Al₇NiCu₂Ru₄ [C2/m]
functional: r2SCAN
mean density of states in a window of roughly ±0.4 eV centred on E_F: 0.356 states/eV per atom